Simulation summary

Calculations on Ti2Os3Si (Cmmm) with GGA-PBEsol yield a bulk elastic modulus of 284 GPa.
Calculations on Ge2W8Se13S16 (P-1, No. 2) with r²SCAN+rVV10 yield a shear modulus μ of 17 GPa and a Young's modulus of elasticity of 44 GPa.
Calculations on MgNiAl6Nb2V6O32 (R3) with r²SCAN+rVV10 yield a bulk elastic modulus of 63 GPa.
With G0W0 from r²SCAN (with r²SCAN's spin-orbit coupling added), we obtain for Gd2S3-type yttrium oxide a computed minimum direct band gap (G0W0+SOC) of 4.82 eV and a computed Eg,dir − Eg (G0W0+SOC) of 0.00 eV.